Computed values

At the r²SCAN level, ZnGaON (P3m1) shows an E_form of -1.15 eV/atom.

According to r²SCAN, LaScS3 (Pnma) has an E_form of -2.39 eV/atom.

At the r²SCAN+rVV10 level, Cu2SiTe2S (Cc) shows an E_form of -0.22 eV/atom.

According to r²SCAN, ErSc3O6 (R3) has an E_form of -3.85 eV/atom.